{"formula": "monoclinic Cd1 Ge1 H2 O4", "sg": "Pm, No. 6", "case": "-2% biaxial strain in the (001) plane", "xc": "DFT (PBEsol)", "hole mass (harmonic mean over directions) [m_e]": 1.512, "energy relative to the unstrained cell [meV/atom]": 5.745, "mean in-plane stress, positive in tension [GPa]": -4.881}
{"formula": "antimony telluride", "case": "sheet, +3% biaxial strain in its plane", "xc": "PET-MAD-S 1.6+D3(BJ) (machine-learned potential)", "energy relative to the unstrained cell [meV/atom]": 11.97, "mean in-plane stress, positive in tension [N/m]": 1.968}
{"formula": "monoclinic Ge6 S1 Se2 Te3", "sg": "C2/m, No. 12", "xc": "vdW-DF-cx", "remark": "doubtful", "hole mass (harmonic mean over directions) [m_e]": 0.040}
{"formula": "Sn2GeSiO8", "sg": "Cmmm", "case": "-3% uniaxial strain along [010]", "xc": "DFT-LDA", "electron effective mass [m_e]": 0.24}
{"formula": "monoclinic Ga3 O6 Sc1", "sg": "Cm, No. 8", "xc": "RPBE", "formation energy [eV/atom]": -2.08}
{"formula": "trigonal Al2 C4 Nb3 Ti3", "sg": "P3m1, No. 156", "case": "+1% uniaxial strain along [11-20]", "xc": "DFT (PBE)", "density of states within about 0.4 eV of the Fermi level [states/eV per atom]": 0.323}
{"formula": "PtPdNi2Si4", "sg": "Pm", "case": "+2% biaxial strain in the (010) plane", "xc": "DFT-LDA", "longest distance from Pd to its first shell of neighbours [Å]": 2.859, "strain normal to the (010) plane [%]": -2.536}
{"formula": "monoclinic Ba2 Cu5 S6 Y1", "sg": "C2/m, No. 12", "case": "-0.75% biaxial strain in the (100) plane", "xc": "DFT (PBE)", "electron effective mass [m_e]": 0.57}